DFT results

Compound & Symmetry & System & Functional & Result \\
\hline
CuCo2O2S2 & Imma & +1% uniaxial strain along [001] & PBEsol & lattice parameter a 5.843 angstrom; cell length b 6.477 angstrom; cell parameter along the c axis 8.534 angstrom; D$_{calc}$ 5.707 g/cm3; average nearest-neighbour interatomic distance 2.020 angstrom; shortest Cu–X distance (X in the first shell) 2.066 angstrom \\
ZnSnSe$_2$ & R3m & - & rev-vdW-DF2 & lattice parameter a 3.992 angstrom; D$_{calc}$ 5.135 g/cm3; average nearest-neighbour interatomic distance 2.562 angstrom \\
Zr$_2$TiHfS$_8$ & C222 & +3% biaxial strain in the (100) plane & PBE & lattice parameter a 6.910 angstrom; cell length b 11.44 angstrom; cell parameter along the c axis 7.306 angstrom; D$_{calc}$ 3.826 g/cm3; average nearest-neighbour interatomic distance 2.487 angstrom; shortest Hf–X distance (X in the first shell) 2.519 angstrom \\
AlInO$_3$ & R3m & - & PBE & lattice parameter a 5.256 angstrom; cell parameter along the c axis 6.777 angstrom; D$_{calc}$ 5.832 g/cm3; average nearest-neighbour interatomic distance 1.921 angstrom \\
TiZrSe$_4$ & P2/m & +1% biaxial strain in the (100) plane & PBE+D3(BJ) & lattice parameter a 5.894 angstrom; cell length b 3.649 angstrom; cell parameter along the c axis 6.328 angstrom; D$_{calc}$ 5.551 g/cm3; average nearest-neighbour interatomic distance 2.593 angstrom; shortest Se–X distance (X in the first shell) 2.577 angstrom \\
SnGe$_3$Te$_4$ & Cm & - & PBEsol & lattice parameter a 7.442 angstrom; cell length b 4.220 angstrom; cell parameter along the c axis 14.12 angstrom; D$_{calc}$ 6.456 g/cm3; average nearest-neighbour interatomic distance 2.862 angstrom; conventional unit cell angle β 100.8 degrees \\
W$_3$Nb$_2$C$_2$N$_3$ & P$\bar{6}$m2 & -1% biaxial strain in the (0001) plane & r²SCAN & lattice parameter a 2.903 angstrom; cell parameter along the c axis 14.38 angstrom; D$_{calc}$ 12.72 g/cm3; average nearest-neighbour interatomic distance 2.174 angstrom; shortest N–X distance (X in the first shell) 2.172 angstrom; longest N bond length in the first coordination shell 2.231 angstrom \\
TiW$_2$HfO$_8$ & Pmmm & -0.8% biaxial strain in the (010) plane & r²SCAN & lattice parameter a 2.935 angstrom; cell length b 6.728 angstrom; cell parameter along the c axis 6.860 angstrom; D$_{calc}$ 8.851 g/cm3; average nearest-neighbour interatomic distance 1.997 angstrom; shortest O–X distance (X in the first shell) 1.971 angstrom \\